{"formula": "AcCuKO3", "sg": "C2/m, monoclinic", "xc": "r²SCAN", "electron DOS mass m_de [m_e]": 7.7, "effective density of states in the conduction band at 300 K [per cm³]": 5.3e+20, "ΔE to next CB (same spin) [eV]": 0.00, "m_h [m_e]": 0.81, "density of states effective mass of holes [m_e]": 4.5, "300 K effective density of valence-band states N_V [per cm³]": 2.4e+20}
{"formula": "CuC3N2H4Cl3", "sg": "P-1, triclinic", "xc": "r2SCAN+rVV10", "electron DOS mass m_de [m_e]": 12, "effective density of states in the conduction band at 300 K [per cm³]": 1.1e+21, "ΔE to next CB (same spin) [eV]": 2.18, "m_h [m_e]": 9.8, "density of states effective mass of holes [m_e]": 7.8, "300 K effective density of valence-band states N_V [per cm³]": 5.5e+20}
{"formula": "BaLa2BeO5", "sg": "P21/c", "xc": "r²SCAN", "electron DOS mass m_de [m_e]": 3.1, "effective density of states in the conduction band at 300 K [per cm³]": 1.4e+20, "energy separation to the next conduction band [eV]": 0.00, "m_h [m_e]": 2.5, "density of states effective mass of holes [m_e]": 2.6, "300 K effective density of valence-band states N_V [per cm³]": 1e+20}
{"formula": "O5Te2Zn", "sg": "Pbcn, orthorhombic", "xc": "r²SCAN", "electron DOS mass m_de [m_e]": 1.7, "effective density of states in the conduction band at 300 K [per cm³]": 5.6e+19, "energy separation to the next conduction band [eV]": 0.00, "m_h [m_e]": 0.68, "density of states effective mass of holes [m_e]": 0.81, "300 K effective density of valence-band states N_V [per cm³]": 1.8e+19}
{"formula": "C8H14CdO12", "sg": "P-1, triclinic", "xc": "r2SCAN+rVV10", "electron DOS mass m_de [m_e]": 6.0, "effective density of states in the conduction band at 300 K [per cm³]": 3.7e+20, "energy separation to the next conduction band [eV]": 0.26, "m_h [m_e]": 9.1, "density of states effective mass of holes [m_e]": 7.2, "300 K effective density of valence-band states N_V [per cm³]": 4.9e+20}
{"formula": "Ba2O6PaY", "sg": "C2/m, monoclinic", "xc": "r²SCAN", "electron DOS mass m_de [m_e]": 37, "effective density of states in the conduction band at 300 K [per cm³]": 5.6e+21, "energy separation to the next conduction band [eV]": 0.45, "m_h [m_e]": 1.6, "density of states effective mass of holes [m_e]": 4.7, "300 K effective density of valence-band states N_V [per cm³]": 2.6e+20}
{"formula": "C12H8O4", "sg": "P-1, triclinic", "xc": "r2SCAN+rVV10", "electron DOS mass m_de [m_e]": 5.4, "effective density of states in the conduction band at 300 K [per cm³]": 3.2e+20, "energy separation to the next conduction band [eV]": 0.15, "m_h [m_e]": 2.9, "density of states effective mass of holes [m_e]": 2.7, "300 K effective density of valence-band states N_V [per cm³]": 1.1e+20}
{"formula": "Cs3Ac(AsO4)2", "sg": "P-3m1", "xc": "r²SCAN", "electron DOS mass m_de [m_e]": 0.41, "effective density of states in the conduction band at 300 K [per cm³]": 6.7e+18, "energy separation to the next conduction band [eV]": 1.33, "m_h [m_e]": 7.8, "density of states effective mass of holes [m_e]": 12, "300 K effective density of valence-band states N_V [per cm³]": 1.1e+21}
{"formula": "CdCsI6U", "sg": "P312, trigonal", "xc": "r2SCAN+U", "electron DOS mass m_de [m_e]": 0.63, "effective density of states in the conduction band at 300 K [per cm³]": 1.3e+19, "ΔE to next CB (same spin) [eV]": 0.97, "energy of the opposite-spin conduction band minimum above the CBM [eV]": 0.11, "density of states effective mass of holes [m_e]": 22, "300 K effective density of valence-band states N_V [per cm³]": 2.5e+21}
{"formula": "Br6InRbSr", "sg": "P-31c, trigonal", "xc": "r2SCAN+rVV10", "electron DOS mass m_de [m_e]": 0.82, "effective density of states in the conduction band at 300 K [per cm³]": 1.9e+19, "energy separation to the next conduction band [eV]": 0.13, "m_h [m_e]": 10, "density of states effective mass of holes [m_e]": 20, "300 K effective density of valence-band states N_V [per cm³]": 2.3e+21}
{"formula": "Dy2Na3Se6Sm", "sg": "C2/m, monoclinic", "xc": "r2SCAN+rVV10", "electron DOS mass m_de [m_e]": 1.3, "effective density of states in the conduction band at 300 K [per cm³]": 3.6e+19, "energy separation to the next conduction band [eV]": 0.49, "m_h [m_e]": 0.82, "density of states effective mass of holes [m_e]": 1.5, "300 K effective density of valence-band states N_V [per cm³]": 4.7e+19}
{"formula": "CaO6OsSr2", "sg": "P2_1/c, monoclinic", "xc": "r²SCAN", "electron DOS mass m_de [m_e]": 12, "effective density of states in the conduction band at 300 K [per cm³]": 1e+21, "ΔE to next CB (same spin) [eV]": 0.00, "m_h [m_e]": 6.0, "density of states effective mass of holes [m_e]": 9.0, "300 K effective density of valence-band states N_V [per cm³]": 6.7e+20}